DFT results

Q: What does rev-vdW-DF2//r2SCAN+rVV10 give for the etch step (*O)2SiF2 + CH2F2(g) → (*O)SiF3 + *OCH2F (CH2F2 breaking the Si-O back bond) on hydroxylated (0001) surface of α-quartz SiO₂ with 9.7 geminal Si-OH groups per nm² (in-plane cell area of 1.44 nm²) (remark: r2SCAN+rVV10 missed its lab check on barriers; a lower path may exist)?
A: The reaction barrier measured from the adsorbed initial state is 2.99 eV, the relative TS energy (separated reactants = 0) is 2.66 eV and the Ea,rev is 1.20 eV.

Task: estimate the ωB97M-V//r2SCAN+rVV10 result for the reaction BH3(g) + H* → BH2* + H2(g) (exchange with a surface group; the two bonds swap partners) at a surface Si atom that is rebonded to a step on H-terminated Si(001)-(2×1) with rebonded SB steps (surface supercell of 4.73 nm²) (remark: not checked against measurements; a higher saddle may lie on the way; the saddle covers only a later part of the step).
Answer: activation energy with respect to the adsorbed reactant 0.65 eV and saddle-point energy relative to the separated reactants 0.00 eV